When BaCu2SiTe4 in #152 (carriers: holes) is calculated with HSE06 with spin-orbit coupling where it matters, at 300 K, the density-of-states mass of the holes in HSE06 is 0.43 mₑ. When Ba3S5Sn in #62 is calculated with r2SCAN meta-GGA, the density is 4.30 g/cm³, the energy above competing phases is 31 meV/atom and the cohesive energy is 4.50 eV/atom. When a Ge atom occupying an As lattice site in wurtzite AlAs in #186 is calculated with r²SCAN+rVV10, against HSE06's band edges, the defect's acceptor level, above the valence-band top is 0.26 eV, the defect's deepest level, from the nearer band edge is 0.26 eV, the peak energy of the acceptor's emission is 2.00 eV and the defect's classical barrier to capture is 7.01 eV. We ran HSE06 hybrid DFT on Cu3S3TaTe in #160 and found that its volume is 23 Å³ per atom. When AgAsO4Sr in #63 is calculated with r²SCANh, the volume is 15 Å³ per atom. We ran r2SCAN meta-GGA on As2CaMg2 in #164 and found that its density is 3.40 g/cm³, its energy above competing phases is -107 meV/atom and its cohesive energy is 3.39 eV/atom. As measured, it has a density of 3.4 g/cm³ (Al2CaSi2 type, X-ray density). We ran HSE06 hybrid DFT on Cl2La2O7TiW in #84 and found that its calculated band gap is 3.5 eV. When B2CaNa3Pt6 in #191 is calculated with r2SCAN meta-GGA, the bulk modulus is 92 GPa.